Computed values

* cesium strontium fluoride Cs2SrF4 [I4/mmm, tetragonal]: HSE06 lattice constant a 4.765 Å, lattice constant c 15.03 Å
* Al1 Na1 P2 Se6, two-dimensional structure: r2SCAN lattice constant a 6.455 Å, height between the outermost atoms 3.431 Å
* N3 O2 Zr8 [C2/m, monoclinic]: r2SCAN lattice constant a 10.49 Å, lattice constant b 6.534 Å, lattice constant c 5.625 Å, density 6.923 g/cm³, mean distance to the nearest neighbour 2.265 Å, β of the conventional cell 90.72 °
* potassium chloride KCl2 [C2/m, monoclinic]: HSE06 lattice constant a 20.59 Å, lattice constant b 4.398 Å, lattice constant c 4.480 Å, density 1.806 g/cm³, mean distance to the nearest neighbour 2.697 Å, β of the conventional cell 94.34 °
* Hf2RhAu3 [P4mm], Mn substituting for Hf (next to 6 Au and 4 Rh), 1 in 8: r2SCAN lattice constant a 3.485 Å, lattice constant c 8.699 Å, mean distance from the doped site to its 10 nearest neighbours 2.859 Å, change in volume per atom -0.862 %
* Mn2CoAl [F-43m], In substituting for Co, 1 in 8: r2SCAN (remark: doubtful) lattice constant a 6.001 Å, mean distance from the doped site to its 8 nearest neighbours 2.825 Å, change in volume per atom 4.795 %
* cobalt platinum nickel silicide Co3Pt2NiSi3 [P3m1, trigonal]: PBEsol lattice constant a 3.799 Å, lattice constant c 9.345 Å, density 10.09 g/cm³, mean distance to the nearest neighbour 2.287 Å, shortest distance between two atoms 2.212 Å
* CZTS (Cu2ZnSnS4) [I-4, tetragonal], O_S, 1 in 16: r2SCAN lattice constant a 5.396 Å, lattice constant c 10.73 Å, mean distance from the doped site to its 4 nearest neighbours 2.300 Å, change in volume per atom -1.486 %
* aluminum zirconium carbide Al4Zr2C5 [R-3m, rhombohedral], Hg_Al (site 1 of 2), 8.33% Hg: r2SCAN lattice constant a 3.362 Å, lattice constant c 41.63 Å, mean distance from the doped site to its 4 nearest neighbours 2.266 Å, change in volume per atom 2.787 %
* P3 Pd1 Si2 [Imm2, orthorhombic]: r2SCAN lattice constant a 3.548 Å, lattice constant b 11.32 Å, lattice constant c 5.485 Å
* Cl3 I1 Nb1 [C2/m, monoclinic]: rVV10 lattice constant a 12.63 Å, lattice constant b 7.162 Å, lattice constant c 8.127 Å
* intermetallic Rh8Al [I4/mmm, tetragonal]: r2SCAN lattice constant a 8.056 Å, lattice constant c 3.808 Å, density 11.43 g/cm³, mean distance to the nearest neighbour 2.676 Å, shortest distance between two atoms 2.673 Å